EuFeGe3 in I4mm
functional: DFT-PBEsol
formation energy: -0.50 eV per atom

InZnAgS3 in Cm
functional: DFT (r2SCAN)
formation energy: -0.71 eV per atom

ordered In0.75Al0.25As0.5P0.5 in P3m1
functional: TPSS
remark: doubtful: it includes the strain energy of another functional's geometry
formation energy: -0.25 eV per atom

VTiSi2 in Immm
functional: rev-vdW-DF2
formation energy: -0.38 eV per atom

Hf2Ta3VC4 in C2
functional: r²SCAN+D3(BJ)
formation energy: -0.78 eV per atom

Li6PO5Br in F-43m
functional: DFT-PBEsol
formation energy: -2.23 eV per atom

In4NP2As in Pmm2
functional: DFT (r2SCAN)
formation energy: -0.22 eV per atom

Pb3SnIr2 in Pn-3m
functional: DFT (r2SCAN)
formation energy: 0.02 eV per atom

CdSrNa2Cl6 in Fm-3m
functional: optB88-vdW
formation energy: -1.84 eV per atom

caesium aluminium hydride (CsAlH4) in F-43m
functional: DFT-PBEsol
formation energy: -0.20 eV per atom
experiment: CsAlH4 (phase not stated): formation enthalpy -165 kJ/mol, or -0.285 eV/atom (298 K)

Ga2SiS in I-42d
functional: hybrid DFT (HSE06)
formation energy: -0.32 eV per atom

BaBe2P2 in I4/mmm
functional: DFT (r2SCAN)
formation energy: -0.86 eV per atom

Ba2Mg3Zn in R-3m
functional: hybrid DFT (HSE06)
formation energy: -0.07 eV per atom

In2SrBa2AsP3 in Cm
functional: DFT (r2SCAN)
formation energy: -1.01 eV per atom

ordered ZnSe0.5Te0.5 in Pmn2_1
functional: TPSS
formation energy: -0.53 eV per atom

Sn2Ge4SeTe5 in P3m1
functional: DFT (r2SCAN)
formation energy: -0.12 eV per atom

HfRhIrSn in F-43m
functional: DFT-PBEsol
formation energy: -0.66 eV per atom

LaLiS2 in R3m
functional: rSCAN
formation energy: -2.01 eV per atom

InGa5B2Sb8 in R3m
functional: DFT (LDA)
remark: doubtful: it includes the strain energy of another functional's geometry
formation energy: 0.14 eV per atom

BiZrLaO6 in P312
functional: MACE-MPA-0 (machine-learned potential)
formation energy: -2.56 eV per atom

ordered In0.5Ga0.5P0.25Sb0.25As0.5 in Pm
functional: PET-OMat-S (machine-learned potential)
formation energy: -0.21 eV per atom

PtCaGeSi2 in I4mm
functional: PET-OMat-S (machine-learned potential)
formation energy: -0.61 eV per atom

Nb3C2 in P4/mbm
functional: AM05
formation energy: -0.27 eV per atom

sodium tetrathioarsenate (Na3AsS4) in I-43m
functional: DFT-PBEsol
formation energy: -0.77 eV per atom